{"formula": "SnTi3", "sg": "I4/mmm", "xc": "r²SCAN-L", "theoretical E_gap [eV]": 0.0}
{"formula": "Pd2Ta", "case": "film with its surfaces parallel to the (001) planes, about 12 Å thick, with Pt for the outermost Pd", "xc": "r²SCAN", "electron work function [eV]": 5.5}